Calculated properties

Ag2HgSiSe3Te (Cm) was studied in WC (remark: doubtful: it includes the strain energy of another functional's geometry), where its ΔH$_f$ equals -0.18 eV per atom. Within rSCAN, Al$_4$NPAs$_2$ (No. 6) (remark: doubtful: it includes the strain energy of another functional's geometry) is found to have a ΔH$_f$ of -0.71 eV per atom. Within MACE-MPA-0 (machine-learned potential), the lead magnesium tin selenide PbMgSnSe$_3$ (No. 44) is found to have a ΔH$_f$ of -0.71 eV per atom. Within DFT (LDA), TaPtCu4 (F-43m) (remark: doubtful: it includes the strain energy of another functional's geometry) is found to have a ΔH$_f$ of -0.19 eV per atom. GaAl2As3 (C2221) was studied in DFT (r2SCAN), where its ΔH$_f$ equals -0.57 eV per atom. Within DFT (r2SCAN), the tantalum niobium titanium carbide TaNbTi$_2$C$_3$ (No. 160) is found to have a ΔH$_f$ of -0.82 eV per atom. the lanthanum copper aluminum silicide La$_3$CuAl$_3$Si$_2$ (No. 189) was studied in hybrid DFT (HSE06), where its ΔH$_f$ equals -0.62 eV per atom. the zinc tin selenide Zn$_2$SnSe$_4$ (No. 82) was studied in MACE-MPA-0 (machine-learned potential), where its ΔH$_f$ equals -0.54 eV per atom. NaIn$_3$P$_2$Te$_2$ (No. 115) was studied in PET-MAD-S 1.6 (machine-learned potential), where its ΔH$_f$ equals -0.55 eV per atom. Ti$_4$NO (No. 10) was studied in MACE-MPA-0 (machine-learned potential), where its ΔH$_f$ equals -1.60 eV per atom. Within PET-OMAD-S (machine-learned potential), ordered GeS$_{0.2}$Se$_{0.4}$Te$_{0.4}$ (No. 160) is found to have a ΔH$_f$ of -0.18 eV per atom. Within MS-PBEl, ZrW$_2$SSe$_5$ (No. 156) (remark: doubtful: it includes the strain energy of another functional's geometry) is found to have a ΔH$_f$ of -0.54 eV per atom. Sc4TiVCo6 (C2/m) was studied in DFT (r2SCAN) (remark: doubtful), where its ΔH$_f$ equals -0.31 eV per atom. Pt$_2$CdGa$_2$ intermetallic (No. 164) was studied in WC, where its ΔH$_f$ equals -0.45 eV per atom. Within DFT (r2SCAN), CaMg3O2S2 (C2) is found to have a ΔH$_f$ of -2.28 eV per atom. Within DFT (PBEsol), the cobalt germanide Co$_7$Ge (No. 225) is found to have a ΔH$_f$ of -0.02 eV per atom.